Simulation summary

With r²SCAN+rVV10, we obtain for the tin arsenide SnAs (No. 107) an intraband plasma frequency of 7.30 eV, an rms Fermi velocity ⟨v_F²⟩^(1/2) of 14.0 ×10⁵ m/s, a ρλ of 13.3 ×10⁻¹⁶ Ω m², a smallest intraband plasma frequency of 2.74 eV, a max. plasma freq. of 8.72 eV and a resistivity–mean free path product along the best axis of 9.37 ×10⁻¹⁶ Ω m².

Calculations on Au<sub>3</sub>GeBi (No. 74) with r²SCAN yield an interband contribution to ε<sub>2</sub> at 3 eV of 12 and an interband contribution to ε<sub>2</sub> at 5 eV of 6.1.

With r²SCAN, we obtain for SnCuY3Se7 (P63, No. 173) a formation energy per atom of -1.49 eV per atom.

With r²SCAN, we obtain for SrPd<sub>2</sub>Ga<sub>3</sub> intermetallic (No. 63) a worst-axis resistivity scaling figure of merit ρ<sub>0</sub> × λ of 20.2 ×10⁻¹⁶ Ω m².